[HISS] N on O's site near the interface of amorphous HfO2 on amorphous In3GaZn2O8, 6.4 Å into the amorphous In3GaZn2O8 from interface 1, at a site bonded to 1 Ga + 2 In + 1 Zn (remark: one site in one model; a metastable level in HSE06; the glass itself may hold the carrier; the same calculation in HSE06 missed its lab check): 0/-1 trap level above the valence band edge of amorphous In3GaZn2O8 = 2.39 eV
[DFT-r2SCAN] N_O near the a-Al2O3/a-In3GaZn2O8 interface, layer: amorphous In3GaZn2O8, distance from interface 1: 0.1 Å, bonded atoms: 1 Al + 1 Ga + 1 In (remark: one site in one model; a metastable level in HSE06; the glass itself may hold the carrier; not converged with the cell's size; the same calculation in HSE06 missed its lab check): +1/0 trap level above the valence band edge of amorphous In3GaZn2O8 = 0.56 eV